First-principles data

ωB97X-D3(BJ) gives gaseous BF2Br (name: bromodifluoroborane) a B-F distance (center to ligand) of 1.315 Å, a B-Br distance of 1.904 Å, a Br-B-F angle of 120 degrees and a F-B-F angle of 119 degrees. B3LYP-D4/C-PCM gives the first transition state in the aqueous cleavage of the B-F bond of [B(OH)2F-F]⁻ by water (3 further explicit waters, in pure water, dissociative path; at this point: B-F breaks) a B-F distance (bond to the leaving group) of 2.180 Å and a magnitude of the imaginary frequency of 132 cm-1. B3LYP-D4/C-PCM predicts that the intermediate in the aqueous cleavage of the B-F bond of [B(OH)F2-F]⁻ by water (helped by HF) (3 further explicit waters, etchant at 1 mol/L, dissociative path; at this point: with the bond broken and nothing in its place) has a B-F distance (bond to the leaving group) of 2.529 Å. ωB97X-D3(BJ) gives gaseous BFCl⁺ (singlet, cation of: chlorofluoroboron) a B-F distance of 1.236 Å, a B-Cl distance of 1.607 Å and a Cl-B-F angle of 180 degrees.